First-principles data

With r2SCAN+rVV10, we obtain for hexagonal Ar3Hg (space group P6_3/mmc) a cell volume per atom of 48.8 A^3/atom. With r2SCAN, we obtain for rhombohedral AgInS2 (silver indium sulfide) (space group R-3m) a ΔEf of -0.53 eV per atom. Calculations on monoclinic GdHS2 (space group P2_1/m) with LDA yield a TD-DFT optical penetration depth δp at λ = 30.4 nm of 33.7 nm, a TD-DFT optical penetration depth δp at λ = 58.4 nm of 20.2 nm, a 30.4 nm reflectivity calculated with time-dependent DFT of 0.56 %, a 58.4 nm reflectivity calculated with time-dependent DFT of 4.5 % and an α⁻¹(30.4 nm)/α⁻¹(58.4 nm) of 1.7. With the Bethe-Salpeter equation (on r2SCAN's bands), we obtain for triclinic CsPHF5 (space group P1) (gap: G0W0) a Bethe-Salpeter binding energy Eb of the first singlet exciton of 2.861 eV, an energy of the first bright exciton relative to the lowest singlet exciton of 0.000 meV, a splitting between the lowest singlet and the first non-dark singlet of 0.000 meV, a total oscillator strength density of the lowest-lying bright exciton of 2.20 per nm³, an oscillator strength f of the lowest-energy bright exciton, maximized over light polarization of 6.6 per nm³ and a singlet–triplet exchange splitting of the lowest exciton of 1003.1 meV. Calculations on monoclinic ZrSn2S6 (space group P2_1/m) with r2SCAN, of the electrons alone, at long wavelengths yield a RI of 2.577 and a refractive index anisotropy (Δn) of 0.761. With r2SCAN, we obtain for LiMg (space group Fd-3m) a cell volume per atom of 21.2 A^3/atom. Calculations on hexagonal YHTe (space group P-6m2) with r2SCAN+rVV10 yield a calculated band gap of 1.90 eV. With HSE06, we obtain for tetragonal Zn2GeSe4 (space group I-42m) a calculated minimum direct band gap of 2.55 eV.